First-principles data

H2 adsorbed on bare GaAs(110), coverage 0.74 per nm², intact
functional: r2SCAN+rVV10
shortest nonbonded distance from adsorbate H to surface Ga: 2.75 Å
largest change in H-H bond length on adsorption: 0.006 Å